DFT results

Calculations on Ti4GeC2As in P-6m2 with r2SCAN yield a field gradient Vzz (Ge) of -22.0 ×10²¹ V/m², a field gradient's asymmetry (Ge) of 0.00, a quadrupole coupling size (Ge) of 104 MHz, a highest NQR line (Ge) of 17.4 MHz, a field gradient Vzz (C) of 0.14 ×10²¹ V/m² and a field gradient's asymmetry (C) of 0.00. With r²SCAN+rVV10, we obtain for MoNb2Se2S4 in Cm a field gradient Vzz (Mo) of -7.12 ×10²¹ V/m², a field gradient's asymmetry (Mo) of 0.01, a quadrupole coupling size (Mo) of 3.78 MHz and a highest NQR line (Mo) of 1.14 MHz. Calculations on GaSrF6 in Fm-3m with r2SCAN yield a field gradient Vzz (Sr) of 0.00 ×10²¹ V/m², a field gradient Vzz (Ga) of 0.00 ×10²¹ V/m², a field gradient Vzz (F) of 5.04 ×10²¹ V/m² and a field gradient's asymmetry (F) of 0.00. Calculations on Zr4SiC2P in P-6m2 with r2SCAN yield a field gradient Vzz (Si) of -8.56 ×10²¹ V/m², a field gradient's asymmetry (Si) of 0.00, a field gradient Vzz (C) of 0.12 ×10²¹ V/m², a field gradient's asymmetry (C) of 0.00, a field gradient Vzz (P) of -0.72 ×10²¹ V/m² and a field gradient's asymmetry (P) of 0.00. Calculations on Bi2CaF12 in P-1 with r²SCAN+rVV10 yield a field gradient Vzz (Ca) of 1.35 ×10²¹ V/m², a field gradient's asymmetry (Ca) of 0.66, a quadrupole coupling size (Ca) of 1.34 MHz, a highest NQR line (Ca) of 0.273 MHz, a field gradient Vzz (Bi) of 11.1 ×10²¹ V/m² and a field gradient's asymmetry (Bi) of 0.20. With r2SCAN, we obtain for Y5TeS4 in C2/m a field gradient Vzz (Te) of 4.96 ×10²¹ V/m² and a field gradient's asymmetry (Te) of 0.37. With r2SCAN, we obtain for Ru4Y2Ge3P in P4mm a field gradient Vzz (P) of 3.02 ×10²¹ V/m² and a field gradient's asymmetry (P) of 0.00. Calculations on Ga2Pd9Mg in P4/mmm with r2SCAN yield a field gradient Vzz (Mg) of 0.14 ×10²¹ V/m², a field gradient's asymmetry (Mg) of 0.00, a quadrupole coupling size (Mg) of 0.658 MHz, a highest NQR line (Mg) of 0.197 MHz, a field gradient Vzz (Ga) of -0.42 ×10²¹ V/m² and a field gradient's asymmetry (Ga) of 0.00. Calculations on RbLu(NH2)4 in C2/c with r2SCAN yield a field gradient Vzz (Rb) of 5.29 ×10²¹ V/m², a field gradient's asymmetry (Rb) of 0.33, a quadrupole coupling size (Rb) of 17.1 MHz, a highest NQR line (Rb) of 8.69 MHz, a field gradient Vzz (Lu) of -5.14 ×10²¹ V/m² and a field gradient's asymmetry (Lu) of 0.88. With r2SCAN, we obtain for SmRhSn in P-62m a field gradient Vzz (Sn) of -5.44 ×10²¹ V/m² and a field gradient's asymmetry (Sn) of 0.47. Calculations on KPb2InBr6 in R3 with r²SCAN+rVV10 yield a field gradient Vzz (K) of 0.83 ×10²¹ V/m², a field gradient's asymmetry (K) of 0.00, a quadrupole coupling size (K) of 1.21 MHz, a highest NQR line (K) of 0.604 MHz, a field gradient Vzz (In) of 0.84 ×10²¹ V/m² and a field gradient's asymmetry (In) of 0.00. With r2SCAN, we obtain for Ga2NiTi6 in P-62m a field gradient Vzz (Ni) of 9.14 ×10²¹ V/m², a field gradient's asymmetry (Ni) of 0.00, a quadrupole coupling size (Ni) of 35.8 MHz, a highest NQR line (Ni) of 17.9 MHz, a field gradient Vzz (Ga) of 10.1 ×10²¹ V/m² and a field gradient's asymmetry (Ga) of 0.04. With r²SCAN+U+rVV10, we obtain for Cu2TlK2Cl6 in C2/m a field gradient Vzz (Cu) of -3.70 ×10²¹ V/m², a field gradient's asymmetry (Cu) of 0.18, a quadrupole coupling size (Cu) of 19.7 MHz and a highest NQR line (Cu) of 9.88 MHz. With r2SCAN, we obtain for MgSc3S in Pm-3m a field gradient Vzz (Sc) of -4.67 ×10²¹ V/m², a field gradient's asymmetry (Sc) of 0.00, a quadrupole coupling size (Sc) of 24.8 MHz, a highest NQR line (Sc) of 5.32 MHz, a field gradient Vzz (Mg) of 0.00 ×10²¹ V/m² and a field gradient Vzz (S) of 0.00 ×10²¹ V/m². Calculations on In2PdMg in Cmcm with r2SCAN yield a field gradient Vzz (Mg) of -1.44 ×10²¹ V/m², a field gradient's asymmetry (Mg) of 0.89, a quadrupole coupling size (Mg) of 6.95 MHz, a highest NQR line (Mg) of 1.87 MHz, a field gradient Vzz (Pd) of -3.69 ×10²¹ V/m² and a field gradient's asymmetry (Pd) of 0.91. Calculations on NpAgKBr6 in P-31c with r²SCAN+U yield a field gradient Vzz (Br) of -11.0 ×10²¹ V/m², a field gradient's asymmetry (Br) of 0.71, a quadrupole coupling size (Br) of 82.0 MHz and a highest NQR line (Br) of 44.3 MHz. With r²SCAN+rVV10, we obtain for Cs2Ag2PbBr6 in C2/m a field gradient Vzz (Cs) of -1.24 ×10²¹ V/m², a field gradient's asymmetry (Cs) of 0.03, a quadrupole coupling size (Cs) of 0.103 MHz, a highest NQR line (Cs) of 0.022 MHz, a field gradient Vzz (Ag) of 11.8 ×10²¹ V/m² and a field gradient's asymmetry (Ag) of 0.50. Calculations on SiTe2 in I-42d with r²SCAN+rVV10 yield a field gradient Vzz (Si) of 0.73 ×10²¹ V/m², a field gradient's asymmetry (Si) of 0.00, a field gradient Vzz (Te) of -56.2 ×10²¹ V/m² and a field gradient's asymmetry (Te) of 0.55. Calculations on Rh2Li2GeO6 in C2/m with r2SCAN yield a field gradient Vzz (Li) of 0.077 ×10²¹ V/m², a field gradient's asymmetry (Li) of 0.30, a quadrupole coupling size (Li) of 0.074 MHz, a highest NQR line (Li) of 0.038 MHz, a field gradient Vzz (Rh) of 2.01 ×10²¹ V/m² and a field gradient's asymmetry (Rh) of 0.57. Calculations on HgNaFr2F6 in Fm-3m with r2SCAN yield a field gradient Vzz (Fr) of 0.00 ×10²¹ V/m², a field gradient Vzz (Na) of 0.00 ×10²¹ V/m², a field gradient Vzz (Hg) of 0.00 ×10²¹ V/m², a field gradient Vzz (F) of 14.2 ×10²¹ V/m² and a field gradient's asymmetry (F) of 0.00. With r²SCAN+rVV10, we obtain for Sr2InGaSe5 in Cmc21 a field gradient Vzz (In) of 3.00 ×10²¹ V/m², a field gradient's asymmetry (In) of 0.02, a quadrupole coupling size (In) of 56.1 MHz, a highest NQR line (In) of 9.34 MHz, a field gradient Vzz (Ga) of -3.34 ×10²¹ V/m² and a field gradient's asymmetry (Ga) of 0.75. With r2SCAN, we obtain for Co2Sb3 in R-3c a field gradient Vzz (Co) of 0.43 ×10²¹ V/m², a field gradient's asymmetry (Co) of 0.00, a quadrupole coupling size (Co) of 4.32 MHz, a highest NQR line (Co) of 0.926 MHz, a field gradient Vzz (Sb) of 25.8 ×10²¹ V/m² and a field gradient's asymmetry (Sb) of 0.16. With r2SCAN, we obtain for IrRhSe6 in P-1 a field gradient Vzz (Rh) of 4.71 ×10²¹ V/m² and a field gradient's asymmetry (Rh) of 0.79. With r2SCAN, we obtain for Ca2Ni4GeSb3 in P-4m2 a field gradient Vzz (Ca) of 0.61 ×10²¹ V/m², a field gradient's asymmetry (Ca) of 0.46, a quadrupole coupling size (Ca) of 0.607 MHz, a highest NQR line (Ca) of 0.127 MHz, a field gradient Vzz (Ge) of -9.92 ×10²¹ V/m² and a field gradient's asymmetry (Ge) of 0.00.